DFT results

Calculations on the reaction Mg-O-H* + LaCp3 → Mg-O-La(C5H5)2* + CpH (next cycle's ligand exchange; following O-H* + MgCp2 → O-Mg(C5H5)* + CpH and then O-Mg(C5H5)* + H2O → O-Mg(OH)* + CpH; the grafted Mg is bonded to two O and one OH of the surface) on (101) face of α-cristobalite (SiO2) bearing 4.9 single silanols (≡Si–OH) per square nanometre (1.63 nm² supercell) with r²SCAN+rVV10 (remark: the reference surface relaxed to a lower form; the starting fragment isn't quite the equation's) yield a highest occupied level of the slab (before the step, relative to vacuum) of -7.01 eV, a lowest unoccupied level of the slab (before the step, relative to vacuum) of -1.28 eV and a change in the cell's outward dipole (at the transition state, from the surface before the step) of -0.06 e Å.